First-principles data

We ran RPBE ΔSCF on r2SCAN+rVV10 geometries on a C atom (bonded to 3 F and C; C-F 1.33 to 1.37 Å, C-C 1.50 Å) of intact adsorbed hexafluoroacetylacetone (enol) on clean Ru(0001) (surface coverage 0.99 nm⁻²) (remark: its lab check passed, but had no case like this) and found that its C 1s binding energy (referenced to the Fermi level, calibrated to one measured line) is 291.36 eV. When a C atom (in C9H24HfN3; bonded to 3 H and N; one of 3 alike) of the adsorbed product of the step Si-H* + Hf(NEtMe)4 → Si-Hf(NEtMe)3* + HNEtMe on Si(100)-(2×1), with one H on each dimer atom (coverage 0.85 per nm²) is calculated with HSE06 ΔSCF on r2SCAN+rVV10 geometries (remark: its lab check passed, but had no case like this; the product may have lower forms), the C 1s XPS peak position on a binding-energy scale zeroed at the adsorbate-free surface's vacuum level and calibrated with one measured line is 290.37 eV. When a C atom (bonded to H and 3 C; one of 3 alike) of intact adsorbed La(iPrCp)3 on silanol-terminated SiO₂ (α-cristobalite, (101) face) with 4.9 single ≡Si–OH sites per nm² (surface coverage 0.61 nm⁻²) is calculated with PBEsol ΔSCF on r2SCAN+rVV10 geometries (remark: its lab check passed, but had no case like this), the C 1s XPS peak position on a binding-energy scale zeroed at the adsorbate-free surface's vacuum level and calibrated with one measured line is 290.12 eV. When a C atom (in C5H7O2; bonded to O and 2 C; one of 2 alike) of reacted acetylacetone (enol) (split into C5H7O2 (on Hf) and H (on N)) on aminated monoclinic HfO2(001), with 3.8 bridging NH2 and 3.8 bridging OH per nm² (coverage 0.95 per nm²) is calculated with PBEsol ΔSCF on r2SCAN+rVV10 geometries (remark: its lab check passed, but had no case like this; the surface is metastable, as it has a lower form; other products may be lower; less sure, as electrons probably drifted into a level that the hole pulls down), the C 1s XPS peak position on a binding-energy scale zeroed at the adsorbate-free surface's vacuum level and calibrated with one measured line is 291.75 eV. When a C atom (bonded to 3 H and N; one of 3 alike) of intact adsorbed NMe3 on clean Rh(111) (surface coverage 1.01 nm⁻²) is calculated with r2SCAN ΔSCF on r2SCAN+rVV10 geometries (remark: its lab check passed, but had no case like this), the C 1s binding energy (referenced to the Fermi level, calibrated to one measured line) is 285.50 eV. When a C atom (bonded to 3 H and Re) of gaseous methyltrioxorhenium (ReO3Me) (single molecule in vacuum) is calculated with HSE06 ΔSCF on r2SCAN+rVV10 geometries (remark: its lab check passed, but lacked some of these elements), the carbon 1s ionisation energy referred to the vacuum level and calibrated against one measured line is 291.63 eV and the C 1s core-level shift with respect to C bound to 4 H atoms in gaseous CH₄ is 0.79 eV. We ran RPBE ΔSCF on r2SCAN+rVV10 geometries on a C atom (bonded to O and Fe; the lower in binding energy of 2 such; one of 3 alike) of gaseous pentacarbonyliron (Fe(CO)5) (single molecule in vacuum) and found that its carbon 1s ionisation energy referred to the vacuum level and calibrated against one measured line is 293.44 eV and its C 1s core-level shift with respect to C bound to 4 H atoms in gaseous CH₄ is 2.60 eV. When a C atom (in C10H9Co2O4; bonded to O and Co, and to 2 Ru and Al of the surface) of reacted dicobalt hexacarbonyl tert-butylacetylene (split into C10H9Co2O4 (on Al and Ru), 2 × CO (on Ru) and H (on Ru)) on bare RuAl(110) (coverage 1.00 per nm²) is calculated with r2SCAN ΔSCF on r2SCAN+rVV10 geometries (remark: its lab check passed, but had no case like this; other products may be lower), the C 1s binding energy (referenced to the Fermi level, calibrated to one measured line) is 285.39 eV. We ran HSE06 ΔSCF on r2SCAN+rVV10 geometries on a C atom (in C4H12HfN2; bonded to 3 H and N; C-N 1.46 Å) of the adsorbed product of the step Hf(NMe2)3* → Hf(NMe2)2* + NMe2* (earlier: Hf(NMe2)4 dissociates at its bond to NMe2) on bare w-ZnO(101̄0) (surface coverage 0.75 nm⁻²) (remark: its lab check passed, but had no case like this; the product may have lower forms) and found that its C 1s XPS peak position on a binding-energy scale zeroed at the adsorbate-free surface's vacuum level and calibrated with one measured line is 291.23 eV. We ran RPBE ΔSCF on r2SCAN+rVV10 geometries on a C atom (bonded to O and Mo, and to Ni of the surface) of intact adsorbed Mo(CO)6 on bare NiSi(010), in the setting Pnma, whose b is the shortest axis (coverage 0.89 per nm²) (remark: its lab check passed, but had no case like this; the thin slab distorts; the surface is metastable, as it has a lower form; at best metastable, as a reacted form is lower; a bond of the surface opens) and found that its C 1s binding energy (referenced to the Fermi level, calibrated to one measured line) is 285.25 eV. We ran PBEsol ΔSCF on r2SCAN+rVV10 geometries on a C atom (bonded to H and 2 C, and to Mo of the surface; C-C 1.43 to 1.45 Å, C-surface Mo 2.53 Å) of intact adsorbed pyridine on clean Mo(110) (surface coverage 0.89 nm⁻²) (remark: its lab check passed, but had no case like this) and found that its C 1s binding energy (referenced to the Fermi level, calibrated to one measured line) is 284.65 eV. We ran HSE06 ΔSCF on r2SCAN+rVV10 geometries on a C atom (bonded to H, 2 C and Co; one of 5 alike) of intact adsorbed CoCp(CO)2 on bare amorphous InGaZnO₄ substrate (surface coverage 0.86 nm⁻²) (remark: its lab check passed, but had no case like this; one small patch, and a learned potential made the glass; a bond of the surface opens) and found that its C 1s XPS peak position on a binding-energy scale zeroed at the adsorbate-free surface's vacuum level and calibrated with one measured line is 290.97 eV. We ran PBEsol ΔSCF on r2SCAN+rVV10 geometries on a C atom (bonded to 3 H and Al; one of 4 alike) of gaseous chlorodimethylaluminium dimer ([AlMe2Cl]2) (isolated molecule) (remark: its lab check passed, but lacked some of these elements) and found that its carbon 1s ionisation energy referred to the vacuum level and calibrated against one measured line is 289.60 eV and its C 1s core-level shift with respect to C bound to 4 H atoms in gaseous CH₄ is -1.24 eV. When a C atom (bonded to 3 H and C; one of 3 alike) of intact adsorbed AlEt3 on amorphous Si₃N₄ surface with 4.3 NH₂ and 4.3 NH groups per nm² (surface coverage 0.86 nm⁻²) is calculated with r2SCAN ΔSCF on r2SCAN+rVV10 geometries (remark: its lab check passed, but had no case like this; one small patch, and a learned potential made the glass; the surface is metastable, as it has a lower form), the C 1s XPS peak position on a binding-energy scale zeroed at the adsorbate-free surface's vacuum level and calibrated with one measured line is 288.14 eV. We ran r2SCAN ΔSCF on r2SCAN+rVV10 geometries on a C atom (in C5H7O2; bonded to 3 H and C; one of 2 alike) of reacted acetylacetone (enol) (split into C5H7O2 (on Zr) and H (on O)) on hydroxylated monoclinic ZrO₂ (1̄11) facet with 4.5 μ-OH groups per nm² (surface coverage 0.75 nm⁻²) (remark: its lab check passed, but had no case like this; other products may be lower) and found that its C 1s XPS peak position on a binding-energy scale zeroed at the adsorbate-free surface's vacuum level and calibrated with one measured line is 289.85 eV. When a C atom (bonded to 3 H and S) of intact adsorbed MeSH on clean C54-TiSi₂(001) (surface coverage 0.64 nm⁻²) is calculated with r2SCAN ΔSCF on r2SCAN+rVV10 geometries (remark: its lab check passed, but had no case like this; the thin slab distorts; the surface is metastable, as it has a lower form), the C 1s binding energy (referenced to the Fermi level, calibrated to one measured line) is 285.69 eV.